a single Cu adatom on two layers of pseudomorphic W on Mo(110); transition-state theory on PBEsol with r2SCAN+rVV10's prefactor (remark: not checked against measurements; the added element's arrangement is assumed); k_hop per path along the easiest direction (T = 25 °C): 3.7e+06 s⁻¹; k_hop per path along the easiest direction (T = 100 °C): 4.5e+07 s⁻¹; k_hop per path along the easiest direction (T = 250 °C): 7.7e+08 s⁻¹; k_hop per path along the easiest direction (T = 400 °C): 3.7e+09 s⁻¹